According to PBE0-D3(BJ)/SMD//B3LYP-D4 with 12 explicit outer waters, the one-electron, one-H⁺ reduction of the aqueous dianion [VOF5]²⁻ giving [VF5(OH)]²⁻ (remark: the method's mean absolute error on like measurements is 0.19 V) has a standard electrode potential relative to the standard hydrogen electrode (SHE) of 0.85 V. At the ωB97M-V/SMD//B3LYP-D4 with 12 explicit outer waters level, the 0/−1 couple of [Cu(C4H2O4)(H2O)3] in water (ligand, in any protonation state: maleate) (remark: the method's mean absolute error on like measurements is 0.19 V) shows a standard electrode potential relative to the standard hydrogen electrode (SHE) of 0.07 V. According to ωB97M-V/C-PCM//B3LYP-D4 with no outer waters and a literature proton hydration energy, the electrode reaction [Cu(C5H10NO2S)(H2O)3]⁺ + e⁻ ⇄ [Cu(C5H10NO2S)(H2O)2] + H2O (aqueous) (ligand, in any protonation state: L-methioninate) (remark: the same calculation in ωB97M-V/SMD missed its lab check) has a standard electrode potential relative to the standard hydrogen electrode (SHE) of 0.40 V. At the ωB97M-V/SMD//B3LYP-D4 with no outer waters level, the redox couple [WF5(OH)] + H⁺ + e⁻ ⇌ [WF5(H2O)] (aq) (remark: this method missed its lab check; the method's mean absolute error on like measurements is 0.49 V) shows a standard electrode potential relative to the standard hydrogen electrode (SHE) of 0.17 V. According to ωB97M-V/SMD//B3LYP-D4 with 12 explicit outer waters, the 0/−1 couple of [TiF(OH)3(H2O)2] in water (remark: the method's mean absolute error on like measurements is 0.19 V) has a standard electrode potential relative to the standard hydrogen electrode (SHE) of -0.63 V. According to ωB97M-V/C-PCM//B3LYP-D4 with no outer waters, the 2-electron reduction of aqueous [GeCl(OH)4]⁻ to [GeCl(OH)2]⁻ with uptake of 2 H⁺ and loss of 2 H2O (remark: the same calculation in ωB97M-V/SMD missed its lab check) has a standard electrode potential relative to the standard hydrogen electrode (SHE) of -0.14 V. According to PBE0-D3(BJ)/SMD//B3LYP-D4 with no outer waters, the redox couple [WOF4(H2O)] + H⁺ + e⁻ ⇌ [WF4(OH)(H2O)] (aq) (remark: the same calculation in ωB97M-V/SMD missed its lab check; the method's mean absolute error on like measurements is 0.38 V) has a standard electrode potential relative to the standard hydrogen electrode (SHE) of -0.58 V. At the LC-ωPBE-D3(BJ)/SMD//B3LYP-D4 with no outer waters and a literature proton hydration energy level, the aqueous half-reaction [SnCl2(H2O)4]²⁺ + 2 e⁻ ⇌ [SnCl2(H2O)] + 3 H2O (remark: the same calculation in ωB97M-V/SMD missed its lab check; the method's mean absolute error on like measurements is 0.44 V) shows a standard electrode potential relative to the standard hydrogen electrode (SHE) of 0.73 V. At the LC-ωPBE-D3(BJ)/SMD//B3LYP-D4 with no outer waters and a literature proton hydration energy level, the aqueous half-reaction [VOF3(OH)(H2O)]⁻ + e⁻ ⇌ [VOF3(OH)]²⁻ + H2O (remark: the same calculation in ωB97M-V/SMD missed its lab check; the method's mean absolute error on like measurements is 0.44 V) shows a standard electrode potential relative to the standard hydrogen electrode (SHE) of 0.57 V. At the DLPNO-CCSD(T)/CBS//B3LYP-D4 plus ωB97M-V/SMD solvation with no outer waters level, the aqueous half-reaction [GeF(OH)3(H2O)] + 2 H⁺ + 2 e⁻ ⇌ [GeF(OH)(H2O)2] + H2O (remark: the same calculation in ωB97M-V/SMD missed its lab check; the method's mean absolute error on like measurements is 0.29 V) shows a standard electrode potential relative to the standard hydrogen electrode (SHE) of -0.17 V. At the r2SCAN-D4/SMD//B3LYP-D4 with no outer waters and a literature proton hydration energy level, the aqueous half-reaction [Ce(C5H7O2)(H2O)6]³⁺ + H2O + e⁻ ⇌ [Ce(C5H7O2)(H2O)7]²⁺ (ligand, in any protonation state: acetylacetonate) (remark: the same calculation in ωB97M-V/SMD missed its lab check; the method's mean absolute error on like measurements is 0.26 V; Ce's f orbital was held fixed, which can move it by several kJ/mol) shows a standard electrode potential relative to the standard hydrogen electrode (SHE) of 0.98 V. According to PBE0-D3(BJ)/SMD//B3LYP-D4 with no outer waters and a literature proton hydration energy, the aqueous half-reaction [Cu(C4H4O4)(H2O)5] + e⁻ ⇌ [Cu(C4H4O4)(H2O)]⁻ + 4 H2O (ligand, in any protonation state: succinate) (remark: the same calculation in ωB97M-V/SMD missed its lab check; the method's mean absolute error on like measurements is 0.38 V) has a standard electrode potential relative to the standard hydrogen electrode (SHE) of 0.18 V. At the ωB97M-V/SMD//B3LYP-D4 with 12 explicit outer waters level, the aqueous half-reaction [Fe(C3H4N2)(H2O)5]³⁺ + e⁻ ⇌ [Fe(C3H4N2)(H2O)5]²⁺ (ligand, in any protonation state: pyrazole) (remark: the method's mean absolute error on like measurements is 0.19 V) shows a standard electrode potential relative to the standard hydrogen electrode (SHE) of 1.08 V. At the ωB97M-V/C-PCM//B3LYP-D4 with no outer waters and a literature proton hydration energy level, the electrode reaction [Cu(C6H12NO4)(H2O)2]⁺ + e⁻ ⇄ [Cu(C6H12NO4)(H2O)] + H2O (aqueous) (ligand, in any protonation state: bicinate) (remark: the same calculation in ωB97M-V/SMD missed its lab check) shows a standard electrode potential relative to the standard hydrogen electrode (SHE) of 0.11 V. According to PBE0-D3(BJ)/SMD//B3LYP-D4 with 12 explicit outer waters, the 0/−1 couple of [Ce(C10H12N2O8)(H2O)2] in water (ligand, in any protonation state: ethylenediaminetetraacetate) (remark: the method's mean absolute error on like measurements is 0.19 V) has a standard electrode potential relative to the standard hydrogen electrode (SHE) of 1.01 V. According to LC-ωPBE-D3(BJ)/SMD//B3LYP-D4 with no outer waters, the aqueous half-reaction [Sn(C6H4O2)(OH)4]²⁻ + 2 H⁺ + 2 e⁻ ⇌ [Sn(C6H4O2)(OH)2]²⁻ + 2 H2O (ligand, in any protonation state: catecholate) (remark: the same calculation in ωB97M-V/SMD missed its lab check; the method's mean absolute error on like measurements is 0.44 V) has a standard electrode potential relative to the standard hydrogen electrode (SHE) of -0.22 V.